When wurtzite GaSb in P6₃mc, No. 186 is calculated with AM05, the bulk modulus is 50 GPa. Experimentally, GaSb (zincblende, F-43m) has a bulk modulus of 56.9 GPa (elastic constants).

When MgCd₂ZnTe₄ in Cm, No. 8 is calculated with DFT (PBE), the mean electron effective mass is 0.09 electron masses.

When L10 CoPt in P4/mmm is calculated with WC (remark: doubtful: it includes the strain energy of another functional's geometry), the formation energy is -0.07 eV per atom.

We ran PET-OMAD-S (machine-learned potential) on Sr2Ca2As2O in Cmm2 (+2% biaxial strain in the (100) plane, other dimensions held) and found that its energy relative to the unstrained cell is 7.361 meV/atom and its mean in-plane stress, positive in tension is 2.302 GPa.

When SrAl₂ZrO₆ in I4̄2m, No. 121 is calculated with MS2 (remark: doubtful: it includes the strain energy of another functional's geometry), the formation energy is -3.09 eV per atom.

We ran r2SCAN meta-GGA on Pb6Se3TeS2 in P2 (remark: doubtful) and found that its hole mass (harmonic mean over directions) is 0.134 m_e.

We ran DFT (PBE) on PdNi₃SiGe₃ in Pm, No. 6 ([001], [010] shear strain component = +3.38%) and found that its density of states within about 0.2 eV of the Fermi level is 0.312 states/eV per atom.

We ran DFT (PBE) on Hf₂Zr₂NbN₅ in R3m, No. 160 (biaxially strained by -1.5% in the (0001) plane) and found that its density of states within about 0.2 eV of the Fermi level is 0.320 states/eV per atom, its energy relative to the unstrained cell is 7.704 meV/atom and its mean in-plane stress, positive in tension is -6.818 GPa.

We ran SevenNet-0+D3(BJ) (machine-learned potential) on NaBiZr₂O₆ in P4/mmm, No. 123 and found that its formation energy is -2.51 eV per atom.

When Na₃V₆N₁₁ in P4bm, No. 100 (under 2.5 GPa) is calculated with r²SCAN+rVV10, the hole mass (harmonic mean over directions) is 1.539 m_e.

When Ba₃Zr₂SnO₉ in Pmm2, No. 25 (keeping the Ba₃Ti₂SnO₉ lattice) is calculated with r2SCAN meta-GGA, the hole mass (harmonic mean over directions) is 1.330 m_e.

We ran PBE0@PBE on CdSnO₂ in P4mm, No. 99 (keeping the CaSnO₂ lattice) (remark: doubtful: the step to a band edge, which was taken from another method's bands, may not hold here) and found that its calculated smallest direct gap is 1.984 eV.